First-principles data

A Hf atom (bonded to 5 O at 1.94 to 2.14 Å; 2.0 Å from the defect's centre; 3.2 Å into the monoclinic HfO2(010) from the electrode's outer plane) at an O vacancy (2.0 Å into the monoclinic HfO2(010) from the electrode's outer plane) in a stack of MIM structure with a monoclinic HfO₂(010) dielectric, TiN(001) electrodes and 3.7 × 10¹⁴ cm⁻² of excess O was studied in r²SCAN ΔSCF (remark: atoms' shifts narrowly missed their lab check; one small model of the interface; includes a wider rearrangement of the stack; atoms move off their sites; the defect has rebonded away from its first site; the oxide's binding energies are probably too high), where its difference of the Hf 4f binding energy from that of gaseous HfF4 (the solid's counted from the Fermi level, and the gas's from the vacuum level) equals -8.55 eV.